{"compound": "Ga3Al3InP4Sb3", "space_group": "Cm, No. 8", "method": "DSH", "computed energy gap [eV]": 0.97}
{"compound": "ScInAl2N4", "space_group": "P2/m", "system": "at 2 GPa", "method": "MVS", "computed energy gap [eV]": 2.38}
{"compound": "PdCo3Ni2", "space_group": "P-6m2, No. 187", "system": "(11-20)-plane biaxial strain: -1.5%, cell clamped out of plane", "method": "HISS", "remark": "doubtful: the cell isn't fully relaxed", "computed energy gap [eV]": 0.00}
{"compound": "PbHf2N", "space_group": "P63/mmc, No. 194", "method": "HSE12s", "computed energy gap [eV]": 0.00}
{"compound": "AlMo6Ge", "space_group": "Pm-3, No. 200", "method": "hybrid DFT (HSE06)", "computed energy gap [eV]": 0.00}
{"compound": "Mg6CaBa2Sb6", "space_group": "P-31m, No. 162", "method": "MS0", "computed energy gap [eV]": 1.23}
{"compound": "Ga5P4Sb", "space_group": "I-4m2, No. 119", "system": "using the In5P4Sb cell parameters", "method": "HISS", "computed energy gap [eV]": 0.28}
{"compound": "CuBiO4", "space_group": "Cmmm, No. 65", "system": "(001) plane strained biaxially by +1%", "method": "SCAN", "computed energy gap [eV]": 0.00}
{"compound": "CuPt2Si", "space_group": "P4/mmm, No. 123", "system": "using the Rh2CuSi cell parameters", "method": "vdW-DF3-opt1", "computed energy gap [eV]": 0.00}
{"compound": "TaZr2Si6", "space_group": "C222, No. 21", "method": "hybrid DFT (HSE06)", "computed energy gap [eV]": 0.00}
{"compound": "ThSi2-type YSi2", "space_group": "I41/amd", "system": "-1.5% uniaxial strain along [100]", "method": "r2SCAN+D3(BJ)-ATM+SOC", "computed energy gap [eV]": 0.00, "observed": "unstrained YSi2 (phase not stated): band gap 0 eV (metallic, no gap)"}
{"compound": "AlInN2", "space_group": "P-4m2", "system": "+1% uniaxial strain along [100]", "method": "hybrid DFT (HSE06)", "computed energy gap [eV]": 2.21, "observed": "Al0.5In0.5N (alloy, wurtzite, P63mc): optical gap 2.56 eV (film, sputtered on sapphire, degenerate n-type 10^20-10^21 cm-3, Burstein-Moss shifted)"}